DFT results

When Li2PdF4 [C2/m] is calculated with r²SCAN, the density is 3.71 g cm⁻³, the energy above the convex hull of competing phases is 24 meV atom⁻¹ and the E_coh is 3.93 eV/atom.